Simulation summary

Crystal; Functional; Remark; Si-F distance in the transition state (breaking bond) [Å]; Magnitude of the transition state's imaginary frequency (rigid slab) [cm-1]; Net Bader charge on the adsorbate in the transition state [e]; Zero-point correction to the forward barrier [eV]
decomposition of surface-bound SiFN(CH₃)₂ to surface-bound SiN(CH₃)₂ and F on Si-terminated ZrSi₂(021) (c < a < b); rev-vdW-DF2; the barrier may be too low, as DFT didn't follow the whole path; 2.21; 125; -0.50; -0.03
elementary step SiF₄* → SiF₃* + F* at the Co/Si-terminated (110) surface of CoSi₂; rev-vdW-DF2; -; 1.72; 72; -0.51; -0.04